First-principles data

According to r2SCAN+U, La2MgNiO6 (R-3) (600 K) has a lattice thermal conductivity within one 100 nm grain (a) of 1.6 W/(m K), a lattice thermal conductivity within one 100 nm grain (b) of 1.6 W/(m K) and a lattice thermal conductivity within one 100 nm grain (c) of 1.9 W/(m K).

According to r2SCAN+U, LaFeTeO6 (P-31c) (600 K) has a lattice thermal conductivity within one 100 nm grain (a) of 2.8 W/(m K), a lattice thermal conductivity within one 100 nm grain (b) of 2.8 W/(m K) and a lattice thermal conductivity within one 100 nm grain (c) of 2.3 W/(m K).